Calculated properties

| Compound | Symmetry | Method | Result |
|---|---|---|---|
| monoclinic BaSrSiSe<sub>4</sub> | P2<sub>1</sub>/m | GW (G0W0@r2SCAN) | calculated minimum vertical gap between the valence and conduction bands 4.08 eV; QP weight at the VBM 0.79; quasiparticle renormalization factor Z at the CBM 0.82; calculated electronic band gap E<sub>g</sub> with SOC included 3.90 eV; calculated smallest direct gap including spin–orbit coupling (SOC) 4.07 eV |
| orthorhombic BaMgHgF<sub>6</sub> | Imma | HSE06 | calculated minimum vertical gap between the valence and conduction bands 4.77 eV; calculated electronic band gap E<sub>g</sub> with SOC included 4.46 eV; calculated smallest direct gap including spin–orbit coupling (SOC) 4.62 eV |
| triclinic C<sub>12</sub>H<sub>11</sub>BrO<sub>4</sub> | P-1 | HSE06 | calculated minimum vertical gap between the valence and conduction bands 2.77 eV; calculated electronic band gap E<sub>g</sub> with SOC included 2.77 eV |
| rhombohedral Rb<sub>2</sub>CeU<sub>3</sub>O<sub>12</sub> | R-3m | HSE06 | calculated minimum vertical gap between the valence and conduction bands 3.63 eV; calculated electronic band gap E<sub>g</sub> with SOC included 3.19 eV; calculated smallest direct gap including spin–orbit coupling (SOC) 3.23 eV |